## TaRu3 (P63/mmc), (0001) surface, 4.3 Å film
v2-sregTM results
calculated energy gap: 0.0 eV

## dicobalt germanide (Co2Ge) (P4/nmm, No. 129)
PBEsol+DMFT results
long-time d-shell moment in the paramagnet (maximum over sites): 0.488 Bohr magnetons
highest instantaneous on-site magnetic moment of the d electrons: 1.489 Bohr magnetons
quasiparticle mass enhancement 1/Z: 1.829

## Au2Ba8P2TeSeS2 (Pm, No. 6)
PBEsol results
remark: doubtful: the gap is so narrow that the bands may be inverted
direction-averaged hole mass mh (harmonic mean): 0.477 m_e

## CuSrO2 (Cmcm, No. 63), ruthenium incorporated on the copper sublattice, 1 out of 8
HSE06 results
remark: doubtful: the run may have ended in a false, metastable or unconverged electronic or spin state
electron spin polarization in an energy window around EF: 11.20 %
total spin magnetic moment of the cell: 1.777 Bohr magnetons

## Zr4N5 (C2/m, No. 12), neutral zirconium vacancy (site 1 of 2), supercell size: 27 atoms, chemical potential limit: N-rich
r2SCAN+SOC results
formation energy: 2.6 eV

## Fe4Bi3LaO12 (Pm, No. 6)
r²SCAN results
largest single-site spin moment (m_max): 4.070 Bohr magnetons

## cubic double perovskite strontium aluminum tantalate, arsenic incorporated on the oxygen sublattice, 1 out of 24
HSE06 results
calculated largest energy gap near the Fermi level: 2.361 eV
calculated HOMO-LUMO energy gap ΔEHL: 0.741 eV
total spin magnetic moment of the cell: 1 Bohr magnetons
largest single-site spin moment (m_max): 0.359 Bohr magnetons

## VFe2SnPb2 (Amm2)
GAM results
calculated energy gap: 0.0 eV

## N2S3Cl2 (P21), sheet, 2 layers
HSE06+D3 results
average nearest-neighbor distance: 1.800 Å
vertical distance between the top and bottom atoms: 7.485 Å
average interlayer distance d: 4.645 Å

## ZrMnSrN3 (P21/m, No. 11)
vdW-DF2 results
calculated energy gap: 0.0 eV

## InZrTe(100) slab (I4/mmm, No. 139), thickness t = 8.0 Å
r2SCAN+SOC results
remark: doubtful
near-Fermi-level density of states (DOS, window half-width ≈ 0.2 eV): 0.656 states/eV per atom

## BiAg2SrF8 (P-1, No. 2), neutral silver interstitial, 36-atom supercell, referenced to the pure elements
PBEsol results
formation energy: 0.7 eV

## V5B6 (Cmmm, No. 65), manganese incorporated on the vanadium sublattice (site 2 of 3), 1 out of 20
SevenNet-0 (machine-learned potential) results
energy of substitution: 0.8 eV

## PdSmP (P63/mmc, No. 194)
PBEsol results
near-Fermi-level density of states (DOS, window half-width ≈ 0.4 eV): 2.488 states/eV per atom
electron spin polarization in an energy window around EF: 89.19 %
largest single-site spin moment (m_max): 5.462 Bohr magnetons

## CaMnAsH (P4/nmm)
HSE06 results
near-Fermi-level density of states (DOS, window half-width ≈ 0.2 eV): 0.251 states/eV per atom
electron spin polarization in an energy window around EF: 15.79 %
largest single-site spin moment (m_max): 3.707 Bohr magnetons

## Al2SiTe (I-42d, No. 122)
HSE06 results
volume: 26 Å³ per atom

## BaCaZnBi2 (Cmc21), (100) surface, 7.1 Å film
LDA results
conduction band minimum below the vacuum level: 3.1 eV

## Sn2ZrSe6 (P-31m, No. 162), 2D form, thickness of 2 layers
rVV10 results
remark: doubtful: the cells may differ in a second way, such as a distortion that only some of them made, so their differences needn't come from the stated change
conduction band minimum below the vacuum level: 5.9 eV

## CsB3H3 (Fm-3m, No. 225), neutral cesium vacancy, simulation box of 28 atoms
B1WC results
calculated largest energy gap near the Fermi level: 4.471 eV
calculated HOMO-LUMO energy gap ΔEHL: 0.000 eV
total spin magnetic moment of the cell: 1 Bohr magnetons
largest single-site spin moment (m_max): 0.087 Bohr magnetons

## HfW2O8 (P-3m1), Ta substituting for W, 1 in 6
r²SCAN results
cell length a: 5.870 Å
length of lattice vector c: 6.158 Å
⟨dNN⟩ (dopant site, 4-fold coordination): 1.848 Å
change in average atomic volume: 0.649 %

## ZnCu2GeTe4 (I-4, No. 82), calcium incorporated on the zinc sublattice, 1 out of 4
r²SCAN results
cell length a: 6.069 Å
length of lattice vector c: 12.18 Å
⟨dNN⟩ (dopant site, 4-fold coordination): 2.952 Å
change in average atomic volume: 3.085 %

## ordered Mg0.75Zn0.25O (Cm, No. 8), gold incorporated on the magnesium sublattice (site 1 of 3), 1 out of 12
r2SCAN+D3(BJ) results
remark: doubtful: it includes the strain energy of another functional's geometry
energy of substitution: 7.8 eV

## AgPdSrSi2(100) slab (I-4m2, No. 119), thickness t = 6.5 Å
PET-OMat-S (machine-learned potential) results
γ_surf: 0.8 J m-2

## AuFeLa3(010) slab (C2/m, No. 12), thickness t = 7.7 Å
r2SCAN+rVV10 results
total magnetic moment per atom: 0.1 μB/atom